Computed values

* the gas-phase ligand exchange TaH3Cp2 + AlCl3 → TaH3CpCl + AlCpCl2: transition-state theory with Eckart tunneling on ωB97M-V//ωB97X-D3(BJ) (remark: not checked against measurements; the pair may be trapped as a complex) log10 of the ratio of reaction rate to collision rate at 100 °C in the high-pressure limit -18.0, log10 of the ratio of reaction rate to collision rate at 200 °C in the high-pressure limit -15.4, log10 of the ratio of reaction rate to collision rate at 300 °C in the high-pressure limit -13.7, log10 of the ratio of reaction rate to collision rate at 400 °C in the high-pressure limit -12.5
* gas-phase Al(CH3CH(CH3)O)(CH3)2 + PH3 → Al(CH3CH(CH3)O)(CH3)(PH2) + CH4: transition-state theory with Eckart tunneling on ωB97M-V//ωB97X-D3(BJ) (remark: this method missed its lab check on rates) log10 of the ratio of reaction rate to collision rate at 100 °C in the high-pressure limit -20.7, log10 of the ratio of reaction rate to collision rate at 200 °C in the high-pressure limit -17.6, log10 of the ratio of reaction rate to collision rate at 300 °C in the high-pressure limit -15.4, log10 of the ratio of reaction rate to collision rate at 400 °C in the high-pressure limit -13.8
* metathesis reaction NiCl2 + GeH4 → NiHCl + GeH3Cl in the gas phase: transition-state theory with Eckart tunneling on ωB97M-V//ωB97X-D3(BJ) (remark: not checked against measurements) log10 of the ratio of reaction rate to collision rate at 100 °C in the high-pressure limit -12.1, log10 of the ratio of reaction rate to collision rate at 200 °C in the high-pressure limit -10.0, log10 of the ratio of reaction rate to collision rate at 300 °C in the high-pressure limit -8.7, log10 of the ratio of reaction rate to collision rate at 400 °C in the high-pressure limit -7.7
* gas-phase ligand exchange CoCl2 + Al(N(CH3)2)3 → Co(N(CH3)2)Cl + Al(N(CH3)2)2Cl: transition-state theory with Eckart tunneling on ωB97M-V//ωB97X-D3(BJ) (remark: not checked against measurements; in ωB97M-V at 300 °C it's limited by collisions, so only an upper bound; part of the path wasn't followed, so the barrier may be higher; overstated, as the saddle lies below the reactants; the pair may be trapped as a complex) log10 of the ratio of reaction rate to collision rate at 100 °C in the high-pressure limit 0.0, log10 of the ratio of reaction rate to collision rate at 200 °C in the high-pressure limit 0.0, log10 of the ratio of reaction rate to collision rate at 300 °C in the high-pressure limit 0.0, log10 of the ratio of reaction rate to collision rate at 400 °C in the high-pressure limit 0.0
* the gas-phase protolysis RuCl4 + H2O2 → Ru(OOH)Cl3 + HCl: transition-state theory with Eckart tunneling on ωB97M-V//ωB97X-D3(BJ) (remark: this method missed its lab check on rates; a ground state's spin is unsure; spin-contaminated; part of the path wasn't followed, so the barrier may be higher) log10 of the ratio of reaction rate to collision rate at 100 °C in the high-pressure limit -8.1, log10 of the ratio of reaction rate to collision rate at 200 °C in the high-pressure limit -7.5, log10 of the ratio of reaction rate to collision rate at 300 °C in the high-pressure limit -7.0, log10 of the ratio of reaction rate to collision rate at 400 °C in the high-pressure limit -6.6
* metathesis reaction Co(CH2CHCH2)(CO)3 + BCl3 → CoCl(CO)3 + BCl2CH2CHCH2 in the gas phase: transition-state theory with Eckart tunneling on ωB97M-V//ωB97X-D3(BJ) (ωB97X-V for some structures) (remark: not checked against measurements; part of the path wasn't followed, so the barrier may be higher; needs a change of spin, so may be far slower) log10 of the singlet-channel reaction efficiency k/k_coll at 100 °C in the high-pressure limit -15.3, log10 of the singlet-channel reaction efficiency k/k_coll at 200 °C in the high-pressure limit -13.3, log10 of the singlet-channel reaction efficiency k/k_coll at 300 °C in the high-pressure limit -12.0, log10 of the singlet-channel reaction efficiency k/k_coll at 400 °C in the high-pressure limit -11.1
* gas-phase oxidative addition Ru(cod)(CO)2 + H2O → RuH(cod)(OH)(CO)2, cod: 1,5-cyclooctadiene: transition-state theory with Eckart tunneling on ωB97M-V//ωB97X-D3(BJ) (remark: this method missed its lab check on rates; may be far slower at low pressure) log10 of the ratio of reaction rate to collision rate at 100 °C in the high-pressure limit -14.8, log10 of the ratio of reaction rate to collision rate at 200 °C in the high-pressure limit -12.8, log10 of the ratio of reaction rate to collision rate at 300 °C in the high-pressure limit -11.5, log10 of the ratio of reaction rate to collision rate at 400 °C in the high-pressure limit -10.5
* gas-phase ligand exchange MoCp2Cl2 + SiH3N(CH3)2 → Mo(N(CH3)2)Cp2Cl + SiH3Cl: transition-state theory with Eckart tunneling on ωB97M-V//ωB97X-D3(BJ) (remark: not checked against measurements; part of the path wasn't followed, so the barrier may be higher) log10 of the ratio of reaction rate to collision rate at 100 °C in the high-pressure limit -27.1, log10 of the ratio of reaction rate to collision rate at 200 °C in the high-pressure limit -23.1, log10 of the ratio of reaction rate to collision rate at 300 °C in the high-pressure limit -20.4, log10 of the ratio of reaction rate to collision rate at 400 °C in the high-pressure limit -18.5